{"formula": "La3NiInS7", "sg": "P63", "xc": "r²SCAN and HSE06", "C11 [GPa]": 95.8, "C12 [GPa]": 30.7, "C13 [GPa]": 42.3, "C33 [GPa]": 79.2, "C44 [GPa]": 28.5}
{"formula": "Zn(BF4)2", "sg": "C2/c", "xc": "r²SCAN and r²SCAN+rVV10", "highest infrared-active longitudinal optical mode frequency [1/cm]": 1334}